Simulation summary

When the reaction Si-O + HCl → Si-Cl + H-O of one molecule with one Si-O bond in densified amorphous SiO2 (at one 1.62 Å bond picked as typical, with the attacked Si bonded to 4 O, and the leaving O to 2 Si at an angle of 137° to the bond) is calculated with transition-state theory on r2SCAN+rVV10 (remark: not checked against measurements; the glass is a bond-switching model; may be several orders of magnitude too high; the highest of 2 saddles; rough, as the saddle's unstable mode wasn't resolved; no tunnelling or back reaction), the intrinsic rate constant at 25 °C with the molecule in place at the bond (log10 of the value in s⁻¹) is -10.1 and the reaction rate per bond at 25 °C in equilibrium with a gas reservoir at 1 bar (log10 of the value in s⁻¹) is -41.1.

We ran DFT (r2SCAN) on Cl segregated to the Σ3 (112)[1-10] coherent twin STGB in body-centred cubic W (solute in place of W, solute density per area 2.71 nm⁻²) and found that its closest Cl-W approach is 2.39 Å, its q_Bader(Cl solute) is -0.80 e and its Δδn (normal expansion, relative to clean GB) is 0.02 Å.

We ran LAK with a full core hole on r2SCAN geometries on an O atom (neighbours Zn at 2.01 Å (which has 4 O), In at 2.09 Å (6 O), In at 2.13 Å (6 O), In at 2.35 Å (6 O)) in amorphous In-Zn mixed oxide with a molar In-to-Zn ratio of 5:1 (quenched, defect-free, sample ID 1, 1 eV broadening applied, energy calibrant: measured ZnO peak) (remark: such values missed their lab check; a learned potential made the glass) and found that its oxygen K-edge XAS onset (0.25 Mb cross-section threshold) is 531.88 eV, its center of gravity of the O K-edge absorption from 528 to 548 eV is 538.08 eV, its O K-edge XAS peak position (1st of 2 peaks) is 533.4 eV and its O K-edge absorption peak energy (2nd of 2 peaks) is 538.3 eV.

When a Zn atom (bonded to 4 O at 1.91 to 2.02 Å) in amorphous Ga-Zn mixed oxide with a molar Ga-to-Zn ratio of 5:1 (defect-free, melt-quenched sample 5) is calculated with r2SCAN with semicore states (remark: such values missed their lab check; a learned potential made the glass), the zinc-67 quadrupolar coupling C_Q is 19.9 MHz.

When Mn_{In} in zinc-blende InP (charge -1, spin 5/2, about Td symmetry, nucleus: Mn with 4 P at 2.48 Å, part of the defect and with the most spin) is calculated with hybrid DFT (HSE06) (remark: transition-metal guests' couplings missed their lab check; the orbital term is left out, and may be large), the smallest-magnitude principal value of the ⁵⁵Mn hyperfine tensor is -78.5 MHz, the manganese-55 hyperfine tensor eigenvalue with the second-largest absolute value is -78.5 MHz, the largest-magnitude principal value of the ⁵⁵Mn hyperfine tensor is -78.5 MHz and the core-polarization contribution to the ⁵⁵Mn isotropic hyperfine constant is -226 MHz.

We ran transition-state theory on rev-vdW-DF2//r2SCAN+rVV10 on the etch step (*Ge)Si(OH)3 + HF(g) + H2O(g) → *GeH + H2O(g) + SiF(OH)3(g) (HF breaking the last Si-Ge back bond, with H2O as the proton's relay) on H-covered Ge(111) with one adatom bound to each topmost Ge (supercell cross-section 1.25 nm²) (remark: r2SCAN+rVV10 missed its lab check on barriers) and found that its log10 k (k in s⁻¹, reaction from the adsorbed state, 25 °C) is -6.1, its log10 k (k in s⁻¹, reaction from the adsorbed state, 250 °C) is 1.1 and its log10 k (k in s⁻¹, reaction from the adsorbed state, 600 °C) is 4.9.

When Ga on Al's site next to a vacancy of N in wurtzite AlN in P63mc (charge 0, spin 1/2, about C1 symmetry, nucleus: N with 3 Al at 1.86 to 1.88 Å and 1 Ga at 1.97 Å, 1.97 Å from the atom with the most spin) is calculated with hybrid DFT (HSE06), the p-orbital spin population in the atom's PAW sphere is 0.029 electrons.

When an O atom (bonded to 2 Ga and 1 Zn; 3.31 Å from the defect) at two interstitial H from a split H2 (charge 0; as one H on metal and a hydroxyl; the metals nearest to either H are Zn at 1.7 Å, Zn at 1.7 Å, Zn at 2.3 Å, Ga at 2.4 Å and Ga at 2.6 Å) in amorphous InGaZnO4 of low density (5.53 g/cm³) is calculated with HSE06 on r2SCAN geometries (remark: such values missed their lab check; a learned potential made the glass), the ¹⁷O quadrupolar coupling constant C_Q is 5.74 MHz.

We ran ωB97X-D3(BJ) on the gas-phase oxidative addition Rh(EtCp)(CO) + PH3 → RhH(EtCp)(PH2)(CO) and found that its net charge on the Rh atom in reactant 1 by Hirshfeld partitioning is 0.21 e, its reacting P-H bond distance in reactant 2 is 1.42 Å, its P–H Mayer bond order in the second reactant (reacting bond) is 0.98 and its Hirshfeld charge of the phosphorus atom in the second reactant is 0.02 e.

When the Ca_{Zr}-Nb_{Zr} associate in monoclinic ZrO2 (in the q = -1 charge state) is calculated with DFT (r2SCAN), the atoms-in-molecules (AIM) charge of one oxygen atom 4.2 Å from the defect's center is -1.34 e.

When an O atom (bonded to 3 In and 1 Ga; 3.29 Å from the defect) at an O vacancy holding two H (charge 0; as two H on metals; the missing O was bonded to 2 In, 1 Ga and 1 Zn; nearest metals In at 2.0 Å, In at 2.2 Å, Ga at 2.3 Å, Zn at 2.8 Å and Ga at 3.3 Å) in amorphous In-Ga-Zn oxide (In:Ga:Zn = 3:1:2) is calculated with DFT (r2SCAN) (remark: such values missed their lab check; a learned potential made the glass; includes a lasting rearrangement of the glass; the sign means little, as η is near 1), the ¹⁷O quadrupolar coupling constant C_Q is 3.63 MHz and the EFG asymmetry parameter η is 0.95.

We ran PBEsol on r2SCAN+rVV10 geometries on a free-standing (-111) film of 6 cation layers cut from monoclinic (P21/c) Hf0.5Zr0.5O2 (Hf and Zr in alternate planes, with 2 H2O taken up on each face, doped with 1 Sr for Hf and 1 O vacancy per 44 Å² cell, dopants in the middle layers) (remark: not checked against measurements; sensitive to the arrangement of H; its sign can depend on which middle layer the dopants took) and found that its doping-induced shift in the vacuum-level offset (high-E_vac side minus low-E_vac side, as assigned before doping) is -0.09 eV.